Simulation summary

Cr1 S6 Y3 (Pnnm, #58) | r2SCAN | Y 4d orbital occupancy per atom 1.8 | Cr 3d orbital occupancy per atom 4.7 | VBM-referenced center of mass of the occupied Cr 3d partial DOS -2.14 eV | S 3p orbital occupancy per atom 4.7 | VBM-referenced center of mass of the occupied S 3p partial DOS -2.68 eV
Nd1 Rh3 Si2 (Imma, #74) | r2SCAN | Nd 5d orbital occupancy per atom 2.1 | occupied Nd 5d band center relative to the Fermi level -2.91 eV | Rh 4d orbital occupancy per atom 8.4 | occupied Rh 4d band center relative to the Fermi level -3.07 eV | Si 3p orbital occupancy per atom 2.7 | occupied Si 3p band center relative to the Fermi level -4.19 eV
Cu1 Ga2 Pd1 (P4/mmm, #123) | r2SCAN | Pd 4d orbital occupancy per atom 9.3 | occupied Pd 4d band center relative to the Fermi level -3.89 eV | Cu 3d orbital occupancy per atom 9.7 | occupied Cu 3d band center relative to the Fermi level -3.73 eV | Ga 4s orbital occupancy per atom 1.1 | occupied Ga 4s band center relative to the Fermi level -7.36 eV
Y12Ni6Te (Im-3) | r2SCAN | Y 4d orbital occupancy per atom 2.1 | occupied Y 4d band center relative to the Fermi level -1.55 eV | Ni 3d orbital occupancy per atom 8.9 | occupied Ni 3d band center relative to the Fermi level -2.00 eV | Te 5s orbital occupancy per atom 1.7 | occupied Te 5s band center relative to the Fermi level -12.49 eV
Na1 S3 Sb1 Zn1 (P21/m, #11) | r2SCAN+rVV10 | Zn 3d orbital occupancy per atom 10 | VBM-referenced center of mass of the occupied Zn 3d partial DOS -6.22 eV | Sb 5s orbital occupancy per atom 1.9 | VBM-referenced center of mass of the occupied Sb 5s partial DOS -7.91 eV | Sb 5p orbital occupancy per atom 2.4 | S 3p orbital occupancy per atom 4.9
Ba2 Ge3 Mg1 Pt4 (P-4m2, #115) | r2SCAN | Ge 4p orbital occupancy per atom 3.1 | occupied Ge 4p band center relative to the Fermi level -3.44 eV
scandium vanadate (P2/c, #13) | r2SCAN | Sc 3d orbital occupancy per atom 1.1 | VBM-referenced center of mass of the occupied Sc 3d partial DOS -2.98 eV | V 3d orbital occupancy per atom 2.8 | VBM-referenced center of mass of the occupied V 3d partial DOS -3.66 eV | O 2p orbital occupancy per atom 4.8 | VBM-referenced center of mass of the occupied O 2p partial DOS -2.57 eV
Ca1 Ge1 Zn1 (P63/mmc, #194) | r2SCAN | Zn 3d orbital occupancy per atom 10 | occupied Zn 3d band center relative to the Fermi level -8.01 eV | Ge 4s orbital occupancy per atom 1.7 | occupied Ge 4s band center relative to the Fermi level -8.95 eV | Ge 4p orbital occupancy per atom 4.3 | occupied Ge 4p band center relative to the Fermi level -2.59 eV
Ag1 Si2 Y1 (Cmcm, #63) | r2SCAN | Y 4d orbital occupancy per atom 2.3 | occupied Y 4d band center relative to the Fermi level -2.85 eV | Ag 4d orbital occupancy per atom 9.7 | occupied Ag 4d band center relative to the Fermi level -5.99 eV | Si 3p orbital occupancy per atom 3.1 | occupied Si 3p band center relative to the Fermi level -4.09 eV
Cr5 Ge6 V5 (Cm, #8) | r2SCAN | V 3d orbital occupancy per atom 4.0 | occupied V 3d band center relative to the Fermi level -1.84 eV | Cr 3d orbital occupancy per atom 5.1 | occupied Cr 3d band center relative to the Fermi level -2.32 eV | Ge 4s orbital occupancy per atom 1.3 | occupied Ge 4s band center relative to the Fermi level -9.68 eV
VNi9Al2 (P4/mmm) | r2SCAN | V 3d orbital occupancy per atom 3.9 | occupied V 3d band center relative to the Fermi level -2.87 eV | Ni 3d orbital occupancy per atom 8.9 | occupied Ni 3d band center relative to the Fermi level -2.13 eV | Al 3p orbital occupancy per atom 2.4 | occupied Al 3p band center relative to the Fermi level -4.36 eV
Al3 Ca1 Ni2 (Cmcm, #63) | r2SCAN | Ni 3d orbital occupancy per atom 8.9 | occupied Ni 3d band center relative to the Fermi level -2.24 eV | Al 3p orbital occupancy per atom 2.5 | occupied Al 3p band center relative to the Fermi level -3.17 eV
Cr2 Ga1 Na3 O6 (C2/m, #12) | r2SCAN+U | Ga 4s orbital occupancy per atom 0.5 | VBM-referenced center of mass of the occupied Ga 4s partial DOS -5.91 eV | Ga 4p orbital occupancy per atom 0.7 | VBM-referenced center of mass of the occupied Ga 4p partial DOS -4.28 eV | Cr 3d orbital occupancy per atom 4.1 | VBM-referenced center of mass of the occupied Cr 3d partial DOS -1.84 eV
empressite (AgTe) | r2SCAN+rVV10 | Ag 4d orbital occupancy per atom 9.9 | VBM-referenced center of mass of the occupied Ag 4d partial DOS -4.25 eV | Te 5s orbital occupancy per atom 1.9 | VBM-referenced center of mass of the occupied Te 5s partial DOS -11.39 eV | Te 5p orbital occupancy per atom 4.4 | VBM-referenced center of mass of the occupied Te 5p partial DOS -3.00 eV
Co2 Fe3 Nb1 O24 P6 (R3, #146) | r2SCAN+U | Co 3d orbital occupancy per atom 7.1 | VBM-referenced center of mass of the occupied Co 3d partial DOS -2.56 eV | Fe 3d orbital occupancy per atom 5.6 | VBM-referenced center of mass of the occupied Fe 3d partial DOS -5.66 eV | Nb 4d orbital occupancy per atom 2.5 | VBM-referenced center of mass of the occupied Nb 4d partial DOS -5.10 eV
Ba3 Fe2 Ga1 O9 (P-3m1, #164) | r2SCAN+U | Ga 4p orbital occupancy per atom 0.7 | occupied Ga 4p band center relative to the Fermi level -3.99 eV | O 2p orbital occupancy per atom 5.1 | occupied O 2p band center relative to the Fermi level -1.94 eV
Bi2MgTiO6 (R3) | r2SCAN | Bi 6s orbital occupancy per atom 1.8 | VBM-referenced center of mass of the occupied Bi 6s partial DOS -8.16 eV | Bi 6p orbital occupancy per atom 1.3 | VBM-referenced center of mass of the occupied Bi 6p partial DOS -3.60 eV | Ti 3d orbital occupancy per atom 2.0 | VBM-referenced center of mass of the occupied Ti 3d partial DOS -3.24 eV
Co1 Ru1 (Pmma, #51) | r2SCAN | Co 3d orbital occupancy per atom 7.7 | occupied Co 3d band center relative to the Fermi level -2.63 eV | Ru 4d orbital occupancy per atom 7.3 | occupied Ru 4d band center relative to the Fermi level -3.28 eV
As2 Ga2 O7 Sr1 (R32, #155) | r2SCAN | Ga 4s orbital occupancy per atom 0.5 | VBM-referenced center of mass of the occupied Ga 4s partial DOS -6.10 eV | Ga 4p orbital occupancy per atom 0.8 | VBM-referenced center of mass of the occupied Ga 4p partial DOS -3.67 eV | As 4s orbital occupancy per atom 1.3 | VBM-referenced center of mass of the occupied As 4s partial DOS -6.62 eV
Fr3H2F (Immm) | r2SCAN+rVV10 | H 1s orbital occupancy per atom 1.6 | VBM-referenced center of mass of the occupied H 1s partial DOS -0.61 eV | F 2p orbital occupancy per atom 5.8 | VBM-referenced center of mass of the occupied F 2p partial DOS -3.37 eV
Al2 Cu1 Fe1 Ir2 Zr2 (P-4m2, #115) | r2SCAN | Zr 4d orbital occupancy per atom 3.2 | occupied Zr 4d band center relative to the Fermi level -2.96 eV | Fe 3d orbital occupancy per atom 6.8 | occupied Fe 3d band center relative to the Fermi level -2.05 eV | Ir 5d orbital occupancy per atom 8.0 | occupied Ir 5d band center relative to the Fermi level -3.23 eV
Se3 Ti2 (R-3c, #167) | r2SCAN | Ti 3d orbital occupancy per atom 2.8 | occupied Ti 3d band center relative to the Fermi level -2.43 eV | Se 4p orbital occupancy per atom 4.6 | occupied Se 4p band center relative to the Fermi level -3.59 eV
Cu2 Ga1 Mg3 Y3 (P-62m, #189) | r2SCAN | Y 4d orbital occupancy per atom 2.3 | occupied Y 4d band center relative to the Fermi level -1.65 eV | Cu 3d orbital occupancy per atom 9.7 | occupied Cu 3d band center relative to the Fermi level -3.09 eV | Ga 4s orbital occupancy per atom 1.5 | occupied Ga 4s band center relative to the Fermi level -6.55 eV
Li1 O9 P3 Zn1 (P212121, #19) | r2SCAN | Zn 3d orbital occupancy per atom 10 | VBM-referenced center of mass of the occupied Zn 3d partial DOS -3.19 eV | P 3p orbital occupancy per atom 1.1 | VBM-referenced center of mass of the occupied P 3p partial DOS -5.72 eV | O 2p orbital occupancy per atom 5.1 | VBM-referenced center of mass of the occupied O 2p partial DOS -2.95 eV
TaCrGaC (P63mc) | r2SCAN | Ga 4p orbital occupancy per atom 2.2 | occupied Ga 4p band center relative to the Fermi level -3.29 eV | C 2p orbital occupancy per atom 3.3 | occupied C 2p band center relative to the Fermi level -4.82 eV
In3Ga4 (I4/mmm) | r2SCAN | In 5s orbital occupancy per atom 1.2 | occupied In 5s band center relative to the Fermi level -4.48 eV | In 5p orbital occupancy per atom 1.7 | occupied In 5p band center relative to the Fermi level -3.95 eV | Ga 4s orbital occupancy per atom 1.3 | occupied Ga 4s band center relative to the Fermi level -5.15 eV
F12 Ga1 Na6 (R-3, #148) | r2SCAN | Ga 4s orbital occupancy per atom 0.4 | VBM-referenced center of mass of the occupied Ga 4s partial DOS -4.29 eV | Ga 4p orbital occupancy per atom 0.6 | VBM-referenced center of mass of the occupied Ga 4p partial DOS -2.42 eV | F 2p orbital occupancy per atom 5.6 | VBM-referenced center of mass of the occupied F 2p partial DOS -1.36 eV
Cl6 Fe1 Sc1 Tl1 (C2, #5) | r2SCAN+U+rVV10 | Tl 6s orbital occupancy per atom 2.0 | VBM-referenced center of mass of the occupied Tl 6s partial DOS -3.17 eV | Tl 6p orbital occupancy per atom 0.7 | Fe 3d orbital occupancy per atom 6.2 | VBM-referenced center of mass of the occupied Fe 3d partial DOS -3.45 eV | Sc 3d orbital occupancy per atom 1.5
Br4 I2 Rb1 (Fddd, #70) | r2SCAN+rVV10 | Rb 4p orbital occupancy per atom 6.0 | occupied Rb 4p band center relative to the Fermi level -10.23 eV | I 5p orbital occupancy per atom 4.7 | occupied I 5p band center relative to the Fermi level -2.33 eV | Br 4p orbital occupancy per atom 5.4 | occupied Br 4p band center relative to the Fermi level -2.11 eV
Sc4Co2In5 (P2/m) | r2SCAN | In 5p orbital occupancy per atom 2.3 | occupied In 5p band center relative to the Fermi level -2.68 eV
Se1 Ti2 (Pnma, #62) | r2SCAN | Ti 3d orbital occupancy per atom 3.1 | occupied Ti 3d band center relative to the Fermi level -1.73 eV | Se 4p orbital occupancy per atom 4.5 | occupied Se 4p band center relative to the Fermi level -5.80 eV
Al4 Cu1 Ga1 Se8 (P-42m, #111) | r2SCAN | Se 4p orbital occupancy per atom 4.6 | VBM-referenced center of mass of the occupied Se 4p partial DOS -3.50 eV